First-principles data

a-InGaZnO4 (cooling rate 3 K/ps), O atom (neighbours Zn at 1.86 Å (which has 4 O), In at 2.06 Å (6 O), In at 2.09 Å (6 O)), quenched sample no. 1, free of defects | r2SCAN (remark: not checked against measurements; a learned potential made the glass) | O 1s BE shift (initial state only) vs. mean O BE of the defect-free film: -0.49 eV